DFT results

Compound, Space group, Case, Functional, Remark, Result, lab value
RbTe, Pbam, -, HSE, -, calculated widest gap near the Fermi level 1.690 eV; calculated gap between filled and empty levels 1.690 eV, -
ordered Mg0.25Zn0.75Te, -, "thin (11-20)-oriented layer, approximately 11 Å thick", r²SCAN, -, calculated smallest direct gap 2.537 eV, -
VSe2, -, sheet, HSE, -, ionization energy 6.13 eV, -
Pd5HgP (palladium mercury phosphide), P4/mmm, -, vdW-DF3-opt1, -, density of states within about 0.4 eV of the Fermi level 0.424 states/eV per atom, -
Pt5Cu7, P3m1, "Li substituting for Cu (site 6 of 7), 14.3% Li", r²SCAN, -, lattice constant a 2.683 Å; lattice constant c 25.70 Å; mean distance from the doped site to its 12 nearest neighbours 2.665 Å; change in volume per atom 0.140 %, -
Pd2Cu7AlSn2 intermetallic, Imm2, -, BLYP, -, density of states within about 0.4 eV of the Fermi level 0.323 states/eV per atom, -
Sr2MnZnO2S2, Cm, "Ga_Zn, 1/4 substitution", PBEsol+DMFT, -, largest lasting moment of a d shell in the paramagnet 4.774 μB; largest instantaneous moment of a d shell 4.798 μB, -
Nb5WMo4, P4/mmm, "(101) surface, 9.4 Å film", r²SCAN, "doubtful: the cells may differ in a second way, such as a distortion that only some of them made, so their differences needn't come from the stated change", shortest distance between two atoms 2.453 Å, -
Ti4C3N, Pm-3m, "neutral C_N, supercell size: 32 atoms, reference: pure elements", r²SCAN, -, defect formation energy 1.98 eV, -
Pd15AgSn4 intermetallic, P4/mmm, "neutral v_Sn (site 1 of 2), 40-atom simulation cell", r²SCAN, -, density of states within about 0.4 eV of the Fermi level 0.652 states/eV per atom, -
La3FeO6 (lanthanum iron oxide), Cmc21, "N_O (site 3 of 4), N doping level: 8.33%", GGA-PBEsol, -, calculated widest gap near the Fermi level 0.481 eV; calculated gap between filled and empty levels 0.331 eV, -
Mg3PdGa, Pmmn, -, r²SCAN, -, lattice constant a 4.452 Å; lattice constant b 7.871 Å; lattice constant c 5.359 Å; density 4.405 g/cm³; mean distance to the nearest neighbour 2.608 Å; mean distance from Ga to its 10 nearest neighbours 2.842 Å, -
ZrTi5C6 (zirconium titanium carbide), C2/m, -, HISS, -, density of states within about 0.4 eV of the Fermi level 0.082 states/eV per atom, -
Zr8Au intermetallic, I4/mmm, "(100) face, 4.8 Å thick", PET-OMAD-S (machine-learned potential), -, surface energy 1.79 J/m2, -
Cd2Hg2ZnTe5, I-4m2, "As substituting for Te (next to 4 Hg), 20% As", r²SCAN, -, lattice constant a 4.444 Å; lattice constant c 32.66 Å; mean distance from the doped site to its 4 nearest neighbours 2.622 Å; change in volume per atom -4.970 %, -
Pt3Ni7 intermetallic, Pmm2, -, PET-OMat-S (machine-learned potential), -, energy of formation -0.02 eV/atom, "Pt0.3Ni0.7 (alloy, Fm-3m): formation enthalpy -7.811 kJ/mol (298 K, solid solution, from solid Pt and Ni)"
Sc6Au5Ga intermetallic, C2/m, "neutral N_i, 36-atom simulation cell", HSE12, -, density of states within about 0.4 eV of the Fermi level 0.404 states/eV per atom, -
Nb5Se4, I4/m, "Zr substituting for Nb (12-fold site), 1 in 15", HSE, -, substitution energy -0.20 eV, -
SrMoF6, I4/m, -, GGA-PBEsol, -, net moment 0.25 μB/atom, -
ScTi3In3 intermetallic, P63/m, "(0001) face, 9.4 Å thick", GGA-PBEsol, -, surface energy 1.33 J/m2, -
CdI2-type SiS2, P-3m1, "Nb_Si, Nb doping level: 6.25%", PBEsol+SOC, -, "net spin moment of the cell 0.985 μB; largest spin moment on one atom 0.473 μB; largest orbital moment on one atom, in size 0.019 μB", -
ScAgTe2 (scandium silver telluride), P2/m, "neutral v_Te (site 2 of 2), 32-atom simulation cell", M06-2X, -, calculated widest gap near the Fermi level 3.106 eV; calculated gap between filled and empty levels 3.106 eV, -
VO2 (vanadium oxide), P-1, "(100) face, 4.6 Å thick", r²SCAN, -, ionization energy 5.29 eV, -
Mg2YSnN (magnesium yttrium tin nitride), P4/mmm, "neutral Mg_Y, 30-atom simulation cell", HSEsol, -, density of states within about 0.4 eV of the Fermi level 0.104 states/eV per atom, -
AuSn3Sb (gold tin antimonide), P21/c, "(001) face, 12.0 Å thick", HSE, -, calculated band gap 0.00 eV, -
HfTe2Se, Pm, -, optB86b-vdW, doubtful: it includes the strain energy of another functional's geometry, energy of mixing from HfTe3 and HfSe3 in the P-1 structure 18.69 meV/atom, -
Ti3Ni intermetallic, Pm-3n, "Zn_Ni, 1/8 substitution", r²SCAN, -, substitution energy 0.13 eV, -
Zr8Ga2BC, P422, -, MACE-MPA-0 (machine-learned potential), -, shear modulus (Hill average) 42.10 GPa; Young's modulus (Hill average) 111.1 GPa; highest zone-centre vibration of the computed cell 308.6 cm⁻¹; energy of mixing from Zr4GaB and Zr4GaC in the P4/mcc structure 0.012 meV/atom; Poisson's ratio (Hill average) 0.319; longitudinal speed of sound in a polycrystal 4.838 km/s, -
MgZn7S8, P3m1, "neutral Zn vacancy (site 1 of 3), 32-atom cell, from the pure elements", PET-MAD-S 1.6+D3(BJ) (machine-learned potential), -, defect formation energy 4.99 eV, -
BaNiGa3 intermetallic, I4mm, "(100) face, 4.4 Å thick", HSE, -, density of states within about 0.2 eV of the Fermi level 0.693 states/eV per atom, -
CoPt5, Cmmm, "(100) surface, 7.7 Å film", GGA-PBEsol, -, surface energy 2.36 J/m2, -
U2Ni2In intermetallic, P4/mbm, "(100) face, 11.2 Å thick", BEEF-vdW, -, net moment 0.89 μB/atom, -